DFT results

* GaAl3As4 (space group Pmm2): PBEsol bulk modulus B 72 GPa
* TaNbC2 (space group P-3m1): PET-MAD-S 1.6 (machine-learned potential) bulk modulus B 240 GPa
* Li3AgO3 (space group P4_2/mnm): PBE bulk modulus B 74 GPa
* wurtzite GaN (space group P6_3mc): MACE-MPA-0 (machine-learned potential) bulk modulus B 155 GPa; vs measured: bulk modulus 188 GPa (hexagonal)
* Sn (space group I4/mmm): GFN1-xTB (tight binding) bulk modulus B 52 GPa; vs measured: Sn (β, I41/amd): bulk modulus 58.2 GPa (293 K)
* MgCd2ZnS4 (space group Cm): PET-OMat-S (machine-learned potential) bulk modulus B 56 GPa
* HfTiN2 (space group P4/mmm): PBEsol bulk modulus B 290 GPa
* TiWTe8 (space group P422): PET-MAD-S 1.6 (machine-learned potential) bulk modulus B 28 GPa
* Ga3AlN2P2 (space group Cmm2): PET-MAD-S 1.6 (machine-learned potential) bulk modulus B 119 GPa
* CdHgZnTe3 (space group P3m1): r2SCAN bulk modulus B 43 GPa
* Ti5MoC6 (space group C2/m): GFN1-xTB (tight binding) bulk modulus B 253 GPa
* TiCu (space group P3m1): EAM (force field) bulk modulus B 106 GPa